r2SCAN+rVV10 with HSE06 band edges run on monoclinic HfZrO4(001) [ferroelectric hafnia (100)]/YN(100) heterostructure finished: valence offset (film less substrate) = -2.28 eV, conduction offset (film less substrate) = 2.37 eV
r2SCAN+rVV10 with HSE06 band edges run on Im-3 IrAs3(110) on F-43m InP(110) finished: valence offset (film less substrate) = 1.44 eV, conduction offset (film less substrate) = 0.789 eV